First-principles data

[MACE-MPA-0 (machine-learned potential)] CoPtNi₃ [I4mm]: E_f = -0.01 eV atom⁻¹